Simulation summary

Task: estimate the PBEsol ΔSCF on r2SCAN+rVV10 geometries result for a surface Ti atom (bonded to 5 O, and to I of the adsorbate; 0.8 Å below the adsorbate-free surface's top heavy atom) beside reacted SiH2I2 (split into H2ISi (on O and Ti) and I (on Ti)) on clean anatase TiO2(101) surface (coverage = 0.86/nm2) (remark: its lab check passed, but had no case like this; its calibration, in a metal, may not carry over; other products may be lower; less sure, as electrons probably drifted into a level that the hole pulls down; less sure for a transition metal in a compound).
Answer: Ti 2p3/2 core ionization energy (relative to the vacuum level of the surface with no adsorbate, calibrated using one experimental peak) 462.78 eV

Q: What does PBEsol ΔSCF on r2SCAN+rVV10 geometries give for a surface Ti atom (bonded to H and 9 Ti; level with the adsorbate-free surface's top heavy atom; one of 2 alike) beside the adsorbed product of the step NH3 → NH2* + H* (NH3 dissociates at a bond to H) on bare Ti(0001) (coverage 0.84 per nm²) (remark: its lab check passed, but had no case like this; the product may have lower forms)?
A: The Ti 2p3/2 core-level binding energy relative to EF (calibrated against one experimental peak) is 453.73 eV and the Ti 2p3/2 core-level shift with respect to the substrate line is 0.00 eV.

Task: estimate the RPBE ΔSCF on r2SCAN+rVV10 geometries result for a surface Ti atom (bonded to H and 8 Si, and to C and Zn of the adsorbate; 0.1 Å above the adsorbate-free surface's top heavy atom; one of 2 alike) beside intact adsorbed ZnMe2 on bare C54-TiSi2(001) (coverage 0.64 per nm²) (remark: its lab check passed, but had no case like this; the thin slab distorts; the surface is metastable, as it has a lower form; its calibration, in a metal, may not carry over).
Answer: Ti 2p3/2 core-level binding energy relative to EF (calibrated against one experimental peak) 454.07 eV

Task: estimate the r2SCAN ΔSCF on r2SCAN+rVV10 geometries result for a surface Ti atom (bonded to 5 N, and to O of the adsorbate; level with the adsorbate-free surface's top heavy atom) beside the adsorbed product of the step CoCp(CO)2 → Co(C5H5)(CO)* + CO* on clean TiN(100) surface (coverage = 0.86/nm2) (remark: its lab check passed, but had no case like this; its calibration, in a metal, may not carry over; the product may have lower forms).
Answer: Ti 2p3/2 core-level binding energy relative to EF (calibrated against one experimental peak) 455.05 eV

Q: What does PBEsol ΔSCF on r2SCAN geometries give for a Ti atom (bonded to 1 O at 2.01 Å and 5 N at 2.05 to 2.14 Å; bonded to the added O; in the electrode's outer plane) at interstitial O (1.9 Å into the amorphous HfO2 from the electrode's outer plane) in a stack of TiN(001)/a-HfO2/TiN(001) MIM structure (remark: atoms' shifts narrowly missed their lab check; one small model of the interface; the stack has a lower, rebuilt form; includes a wider rearrangement of the stack; atoms move off their sites)?
A: The Fermi-level-referenced Ti 2p3/2 binding energy (calibrated with one measured line) is 455.60 eV, the Ti 2p XPS chemical shift from the mean line of the electrode interior in the defect-free stack is -0.01 eV, the ΔE_init(Ti 2p) relative to the mean binding energy inside the electrode of the defect-free cell is 0.01 eV and the Ti 2p final-state shift vs. the mean peak position in the electrode interior in the absence of the defect is -0.02 eV.

Q: What does PBEsol ΔSCF on r2SCAN+rVV10 geometries give for a Ti atom (in C6H18N3Ti; bonded to 3 N, and to O of the surface) of the adsorbed product of the step O-H* + Ti(NMe2)4 → O-Ti(NMe2)3* + HNMe2 on AlN(10-10) with 1 ML of OH on Al and 1 ML of H on N (1 ML = one per top-layer atom of that element) (coverage = 1.08/nm2) (remark: its lab check passed, but had no case like this; the surface is metastable, as it has a lower form; its calibration, in a metal, may not carry over; the product may have lower forms; less sure for a transition metal in a compound)?
A: The Ti 2p3/2 core ionization energy (relative to the vacuum level of the surface with no adsorbate, calibrated using one experimental peak) is 460.73 eV.

Task: estimate the PBEsol ΔSCF on r2SCAN+rVV10 geometries result for a Ti atom (in C9H21O3Ti; bonded to 3 O, and to 2 O of the surface) of reacted Ti(OiPr)4 (split into C9H21O3Ti (on Mo and O) and C3H7O (on Mo)) on Mo(110)-(2×1) with 0.5 ML of O in threefold hollow sites (coverage = 0.55/nm2) (remark: its lab check passed, but had no case like this; its calibration, in a metal, may not carry over; other products may be lower; less sure for a transition metal in a compound).
Answer: Ti 2p3/2 core-level binding energy relative to EF (calibrated against one experimental peak) 456.01 eV

Task: estimate the LAK ΔSCF on r2SCAN geometries result for a Ti atom (bonded to 4 N at 2.04 to 2.14 Å and 1 O at 2.23 Å; 3.3 Å from the defect's centre; in the electrode's outer plane) at Al on N's site (2.4 Å into the monoclinic ZrO2(010) from the electrode's outer plane) in a stack of TiN(001)–monoclinic ZrO2(010)–TiN(001) sandwich structure (remark: atoms' shifts narrowly missed their lab check; one small model of the interface; the stack has a lower, rebuilt form; includes a wider rearrangement of the stack; atoms move off their sites; the stack's own moments are left out).
Answer: Fermi-level-referenced Ti 2p3/2 binding energy (calibrated with one measured line) 454.73 eV and Ti 2p XPS chemical shift from the mean line of the electrode interior in the defect-free stack -0.27 eV

Q: What does PBEsol ΔSCF on r2SCAN+rVV10 geometries give for a Ti atom (in Cl3Ti; bonded to 3 Cl, and to S of the surface) of the adsorbed product of the step S-H* + TiCl4 → S-TiCl3* + HCl on zinc-blende ZnS(110) with as many H2S as top-layer Zn, one in three dissociated to SH and H (coverage = 0.82/nm2) (remark: its lab check passed, but had no case like this; the surface is metastable, as it has a lower form; its calibration, in a metal, may not carry over; the product may have lower forms; less sure, as electrons probably drifted into a level that the hole pulls down; less sure for a transition metal in a compound)?
A: The Ti 2p3/2 core ionization energy (relative to the vacuum level of the surface with no adsorbate, calibrated using one experimental peak) is 461.33 eV.

Q: What does RPBE ΔSCF on r2SCAN+rVV10 geometries give for a Ti atom (in C4H12N2Ti; bonded to 2 N, and to 4 Cu of the surface) of the adsorbed product of the step Ti(NMe2)3* → Ti(NMe2)2* + NMe2* (earlier: Ti(NMe2)4 dissociates at its bond to NMe2) on clean Cu(111) surface (coverage = 1.14/nm2) (remark: its lab check passed, but had no case like this; its calibration, in a metal, may not carry over; the product may have lower forms; less sure for a transition metal in a compound)?
A: The Ti 2p3/2 core-level binding energy relative to EF (calibrated against one experimental peak) is 454.74 eV.

Q: What does PBEsol ΔSCF on r2SCAN geometries give for a Ti atom (bonded to 1 C at 2.09 Å and 5 N at 2.10 to 2.17 Å; bonded to the added C; 2.3 Å into the electrode from the electrode's outer plane that the polarization points towards) at C on N's site (1.1 Å into the electrode from the electrode's outer plane that the polarization points towards) in a stack of TiN(111)–orthorhombic Hf0.5Zr0.5O2–TiN(111) sandwich structure with its oxygen content raised by 5.6 atoms/nm² (remark: atoms' shifts narrowly missed their lab check; one small model of the interface; the oxide has a head-to-head domain wall)?
A: The Fermi-level-referenced Ti 2p3/2 binding energy (calibrated with one measured line) is 455.50 eV, the Ti 2p XPS chemical shift from the mean line of the electrode interior in the defect-free stack is -0.09 eV, the ΔE_init(Ti 2p) relative to the mean binding energy inside the electrode of the defect-free cell is -0.19 eV and the Ti 2p final-state shift vs. the mean peak position in the electrode interior in the absence of the defect is 0.10 eV.